Calculated properties

Crystal; Symmetry; Case; Functional; Remark; Result
CaLa₂SbN; P4/mmm, No. 123; -; SG4; -; ΔH_f -1.08 eV atom⁻¹
La₂PdCu; Amm2, No. 38; -; r²SCAN; -; volume per atom 25.5 A^3/atom
Mo₂ZrS₃Te₃; P3m1, No. 156; keeping the Hf₂ZrS₃Te₃ lattice; rVV10; -; "avg. NN distance r_NN 2.685 Å; mean distance d_avg of the 6 nearest atoms from the Mo site 2.682 Å"
TiGe₂O₆; P-31m, No. 162; -; rigid-ion Morse (force field); without LO-TO splitting; maximum zone-center phonon frequency (no LO-TO splitting) 893 cm-1
Rb₄Au₄Se₂TeS; Imm2, No. 44; -; HSE; -; "density ρ 5.676 g/cm³; avg. NN distance r_NN 2.780 Å; unit-cell parameter a 6.974 Å; cell parameter along the b axis 14.52 Å; c 8.360 Å; mean interatomic distance between tellurium and its 2 nearest neighbouring atoms 2.592 Å"
BaSr₂Zn; P4mm, No. 99; -; GGA-PBEsol; -; "lowest optical phonon frequency at Γ (imaginary shown as negative) 49.97 cm-1; ρ_ab (phonon-limited, 300 K) 47.88 μΩ-cm; e-ph resistivity at 300 K (I ∥ c) 50.76 μΩ-cm; dimensionless electron–phonon coupling λ_el-ph 0.365; electron mean free path (EMFP) at 300 K 5.497 nm"
In4Ga2Sb3As3; P3m1; -; HSE; -; computed energy gap 0.00 eV
Hf₂MoTl; Cmmm, No. 65; -; GGA-PBEsol; -; volume per atom 19.7 A^3/atom
Ta2Cu; I4/mcm; -; GGA-PBEsol; -; "elastic constant C33 332.6 GPa; elastic constant C44 102.2 GPa; Drude ħω_p (rms average over x, y and z) 3.505 eV; basal-plane Drude plasma energy ħω_p 3.453 eV; ω_p ∥ c 3.606 eV; (ρλ)_avg over directions 13.98 10⁻¹⁶ Ω m²"
HgZnS₂; Pmn2₁, No. 31; -; SevenNet-l3i5 (machine-learned potential); without LO-TO splitting; maximum zone-center phonon frequency (no LO-TO splitting) 295 cm-1
HfZr₂SiO₈; P-42m, No. 111; -; rev-vdW-DF2; -; computed energy gap 3.77 eV
Cd₂SrBr₆; P-62m, No. 189; -; PBE0; -; computed minimum direct band gap 2.840 eV
LuHBrI; P6₃mc, No. 186; -; rVV10; -; "reciprocal of the direction-averaged inverse hole effective mass 0.873 m_0; Voigt–Reuss–Hill shear modulus 17.24 GPa; VRH-averaged elastic modulus E 43.70 GPa; elastic constant C11 92.57 GPa; elastic constant C12 26.38 GPa"
Hg₄SSe₂Te; Pmm2, No. 25; -; Stillinger-Weber (force field); without LO-TO splitting; maximum zone-center phonon frequency (no LO-TO splitting) 333 cm-1
Ga3VO7; R3m; -1% biaxial strain in the (11-20) plane; r²SCAN; -; volume per atom 11.8 A^3/atom
Mg₄NbVAs₆; Cm, No. 8; -; HSE; -; computed energy gap 0.00 eV